DFT results

| formula | theory | remark | result |
|---|---|---|---|
| Bi(0001) on SiC(10−10) (4H structure) | r²SCAN+rVV10 with HSE06 band edges | - | Φ_Bn 1.41 eV |
| AlN (0001)–ZrOs₂ interface | r²SCAN with HSE06 band edges | this method failed its lab check | Φ_Bn 2.98 eV; Φ_Bp 2.63 eV |
| monolayer SnS on Ta(100) | r²SCAN+rVV10 with HSE06 band edges | the sheet didn't stay whole; this method failed a lab check: a barrier's change between two contacts, against spectra | Φ_Bn 0.95 eV; Φ_Bp 1.188 eV |
| orthorhombic Ag₃PS₄ (010) covered by bcc Ra (111) | r²SCAN+rVV10 with HSE06 band edges | this method failed a lab check: a barrier's change between two metals on one substrate | Φ_Bn 0.44 eV; Φ_Bp 1.85 eV |
| cubic GaSb (100) covered by trigonal Co₂AlSi₂ (011̄1) | r²SCAN+rVV10 with HSE06 band edges | this method failed a lab check: a barrier's change between two metals on one substrate | Φ_Bn 0.48 eV; Φ_Bp 0.14 eV |
| diamond (111)–Ta₂AlC interface | r²SCAN with HSE06 band edges | this method failed its lab check | Φ_Bn 4.50 eV; Φ_Bp 0.80 eV |
| Ni (111)–Al₂SiO₅ (101) interface | r²SCAN+rVV10 with HSE06 band edges | - | Φ_Bn 3.12 eV |
| β-Ga₂O₃ (100)–Mg₂Au interface | r²SCAN with HSE06 band edges | this method failed its lab check | Φ_Bn 0.05 eV; Φ_Bp 4.14 eV |
| GaN (0001̄)–Y₃Ge₅ interface | r²SCAN with HSE06 band edges | this method failed its lab check | Φ_Bn 0.69 eV; Φ_Bp 2.46 eV |
| pyrochlore La₂Zr₂O₇ (110) covered by CsCl-type TbZn (110) | r²SCAN+rVV10 with HSE06 band edges | this method failed a lab check: a barrier's change between two metals on one substrate; 4f levels left out | Φ_Bn 1.16 eV; Φ_Bp 4.39 eV |
| Al (111)–BaF₂ (111) interface | r²SCAN+rVV10 with HSE06 band edges | - | Φ_Bn 2.23 eV |
| Si (111)–PdIn interface | r²SCAN with HSE06 band edges | this method failed its lab check | Φ_Bn 0.68 eV; Φ_Bp 0.44 eV |
| orthorhombic BaTiO₃ (010) covered by tetragonal FePd (001) | r²SCAN+rVV10 with HSE06 band edges | this method failed a lab check: a barrier's change between two metals on one substrate | Φ_Bn 0.14 eV; Φ_Bp 3.37 eV |
| Cu₃Au (111)–1L-WS₂ interface | r²SCAN+rVV10 with HSE06 band edges | this method failed a lab check: a barrier's change between two contacts, against spectra | Φ_Bn 0.645 eV; Φ_Bp 1.421 eV |
| Bi (0001)–MgO (110) interface | r²SCAN+rVV10 with HSE06 band edges | - | Φ_Bn 3.57 eV |
| P6/mmm TaB2(10-12) on R3m InGaZnO4(11-20) | r²SCAN+rVV10 with HSE06 band edges | this method failed a lab check: a barrier's change between two metals on one substrate | Φ_Bn 0.14 eV; Φ_Bp 2.85 eV |
| InAlAs₂ (110)–TaC interface | r²SCAN with HSE06 band edges | this method failed a lab check: a barrier's change between two contacts on one III–V crystal; this method failed a lab check: a barrier's change between two nitrides or other such compounds on Si or Ge | Φ_Bn 0.28 eV; Φ_Bp 1.08 eV |
| cubic Y₃Al₅O₁₂ (110) covered by cubic RuAl (110) | r²SCAN+rVV10 with HSE06 band edges | this method failed a lab check: a barrier's change between two metals on one substrate | Φ_Bn 2.24 eV; Φ_Bp 4.00 eV |
| tetragonal InGaSb₂ (100) [zincblende (110)] covered by FeB-type ZrGe (110) | r²SCAN+rVV10 with HSE06 band edges | this method failed a lab check: a barrier's change between two metals on one substrate | Φ_Bn 0.03 eV; Φ_Bp 0.08 eV |
| YGa2 on InAlP2(001) | r²SCAN with HSE06 band edges | this method failed its lab check | Φ_Bn 0.91 eV; Φ_Bp 1.32 eV |
| cubic LaAlO₃ (110) covered by hexagonal Hf (0001) | r²SCAN+rVV10 with HSE06 band edges | this method failed a lab check: a barrier's change between two metals on one substrate | Φ_Bn 0.32 eV; Φ_Bp 4.55 eV |
| RhTe2 on GaN(10-10) | r²SCAN with HSE06 band edges | this method failed its lab check | Φ_Bn 1.40 eV; Φ_Bp 1.75 eV |
| AlGaN₂ (0001)–LaCo₅ interface | r²SCAN with HSE06 band edges | this method failed its lab check | Φ_Bn 1.57 eV; Φ_Bp 2.61 eV |
| RuAl (110)–PbWO₄ (001) interface | r²SCAN+rVV10 with HSE06 band edges | - | Φ_Bn 1.51 eV |